a-HfO2 slab with 6.7 surface OH per nm², reaction [CH3S]* + HfCl4 → Cl* + [CH3S]HfCl3 at a full inhibitor layer of methanethiol (bound by MeSH + OH* → CH3S* + H2O; 3.3 per nm²), less one molecule per cell,, lateral cell area 1.19 nm², under 10 Pa of gas by transition-state theory on optB88-vdW//r2SCAN+rVV10 (remark: not checked against measurements; from a constrained structure, not a true saddle; in the adsorbed product the ligand only bridges to the surface; one patch of a glass that a learned potential made; the true top may be higher; with estimated vibrations) => log10 of the reverse rate constant in s⁻¹ (250 °C) 7.0